First-principles data

* BrClCuLi4N in Imm2, +0.5% isotropic strain within the (010) plane: DFT-PBEsol (remark: doubtful) ε∞ (isotropic average) 4.607, orientationally averaged refractive index in the long-wavelength limit 2.146
* CsH4N2Rb in Pm: HSE12 calculated Eg^dir 3.800 eV
* Ag2Br6PbSn in Cm, +1% isotropic strain within the (001) plane: DFT (LDA) calculated E_gap 1.98 eV
* Nb3Si4Ti3 in Amm2: DFT-PBEsol room-temperature resistivity 27.2 μΩ-cm
* OsSn in P213: DFT-r2SCAN volume per atom 17.4 Å³/atom
* Al3CHf6N2 in C2/m: WC N(E) within ~0.4 eV of EF 0.321 states/eV per atom
* Br5ClN2Y4 in Cm: DFT-PBEsol low-frequency dielectric constant 8.3
* Cu3Fe in P4/mmm: DFT-r2SCAN magnetic moment per atom 0.00 μ_B/atom
* Cr6N2PdPt in Fm-3m, applied [001]–[110] shear of +6.75%: r2SCAN+rVV10 (remark: doubtful) strain energy per atom -48.18 meV per atom, τ 5.692 GPa
* CdLi2Rb2Se4Zn in C222: DFT-HSE06 calculated E_gap 2.71 eV
* La4Cu3Ge in Pmm2: DFT-HSE06 ΔHf -0.35 eV/atom
* AlGaPbSe4 in P4/nbm: DFT-r2SCAN reciprocal of the direction-averaged inverse hole effective mass 0.405 m0
* Al3Cu4Mo in P4/mmm: SevenNet-0 (machine-learned potential) C44 52.03 GPa, Poisson's ratio from the Hill-averaged bulk and shear moduli 0.384, polycrystalline P-wave velocity 5.327 km s⁻¹, transverse wave speed cT in a polycrystalline solid 2.310 km s⁻¹, Debye temperature from elastic wave velocities 327.6 K
* AlAs5Ga2In2 in I-4m2, -0.8% isotropic strain within the (001) plane: DFT-HSE06 calculated Eg^dir 1.097 eV, strain energy per atom 1.052 meV per atom, average in-plane normal stress (+ tensile, − compressive) -0.851 GPa
* Be2CdS2Se in Cmc21: DFT-r2SCAN ε∞ (isotropic average) 5.613, orientationally averaged refractive index in the long-wavelength limit 2.369
* Ge5SSe3Te in I4mm: PET-OMAD-S (machine-learned potential) volume per atom 22.3 Å³/atom